DFT results

* Y6GeTe3Se2 (C2/m), (010) surface, 18.6 Å film: HSE06 hybrid DFT workfunction 2.6 eV
* Al$_3$NiRu$_2$ (P4/mmm), (110) face, d$_{slab}$ = 8.4 Å: WC workfunction 4.7 eV